With DFT-r2SCAN, we obtain for Na6CdSi2 (C2/m, #12) an electron effective mass m* of 0.36 m_e.